First-principles data

DD-PBE0 on HSE06 geometries run on GaN, Ca incorporated on the Ga sublattice neighboring Mn incorporated on the Ga sublattice, charge -1, spin 2, about Cs symmetry, nucleus: Ga with 4 N at 1.90 to 1.96 Å, 3.29 Å from the atom with the most spin, mean of 2 alike (remark: the isotropic part lacks core polarization) finished: gallium-69 contact hyperfine constant = 12.0 MHz, dipolar hyperfine coupling T(⁶⁹Ga) (A∥ = A_iso + 2T) = 0.73 MHz